First-principles data

formula & symmetry & case & method & remark & result \\
\hline
baddeleyite-type hafnium oxide & - & Ir_i center, charge 0, spin 1/2, about C1 symmetry, nucleus: O with 3 Hf at 2.05 to 2.18 Å and 1 Ir at 2.47 Å, 2.47 Å from the atom with the most spin & DD-PBE0 on HSE06 geometries & this charge is never the stable one & isotropic ¹⁷O hyperfine constant A_iso -70.1 MHz; electron–nuclear dipolar coupling constant T for ¹⁷O (A∥ = A_iso + 2T) -22.2 MHz; Voronoi atomic spin population ρ 0.148 electrons \\
theta-alumina & - & H_i-Si_Al associate, charge +1, spin 1/2, on the Al site with 4 O at a mean 1.77 Å, about C1 symmetry, nucleus: O with 1 H at 1.41 Å and 3 Al at 1.80 to 1.94 Å, 1.41 Å from the atom with the most spin & HSE06 hybrid DFT & this charge is never the stable one & isotropic ¹⁷O hyperfine constant A_iso -149 MHz; electron–nuclear dipolar coupling constant T for ¹⁷O (A∥ = A_iso + 2T) -32.6 MHz; Voronoi atomic spin population ρ 0.200 electrons; integrated s spin density inside the atomic PAW sphere 0.017 electrons; l = 1 component of the spin population in the atom's PAW sphere 0.157 electrons \\
monoclinic zirconia & P21/c, #14 & W_Zr center, charge 0, spin 1, about C1 symmetry, nucleus: O with 1 W at 2.12 Å and 3 Zr at 2.15 to 2.26 Å, 2.12 Å from the atom with the most spin & HSE06 hybrid DFT & - & isotropic ¹⁷O hyperfine constant A_iso -0.27 MHz; electron–nuclear dipolar coupling constant T for ¹⁷O (A∥ = A_iso + 2T) -2.72 MHz; quadrupolar coupling constant χ of oxygen-17 -1.97 MHz; EFG asymmetry parameter η 0.24; Voronoi atomic spin population ρ 0.058 electrons; l = 1 component of the spin population in the atom's PAW sphere 0.014 electrons \\